Computed values

When the gas-phase dissociative electron attachment e⁻ + AsH(OMe) → AsH⁻ + OCH3 is calculated with B2GP-PLYP-D3(BJ)//ωB97X-D3(BJ) (remark: not checked against measurements), the minimum energy thermochemically required for the reaction at 0 K is 1.83 eV.

When dissociative electron capture by gaseous ZnClI to give ZnI⁻ and atomic chlorine is calculated with CCSD(T)//ωB97X-D3(BJ) (remark: not checked against measurements), the minimum energy thermochemically required for the reaction at 0 K is 2.07 eV.

When the gas-phase dissociative ionization e⁻ + Me2C=CH2 → CH3CCH2 + CH3⁺ + 2 e⁻ (parent molecule: isobutene) is calculated with ωB97M-V//ωB97X-D3(BJ), the minimum energy thermochemically required for the reaction at 0 K is 13.97 eV.

We ran PBE0-D3(BJ)//ωB97X-D3(BJ) on the gas-phase dissociative ionization e⁻ + RhCp2 → RhCp⁺ + Cp + 2 e⁻ (remark: not checked against measurements) and found that its minimum energy thermochemically required for the reaction at 0 K is 10.26 eV.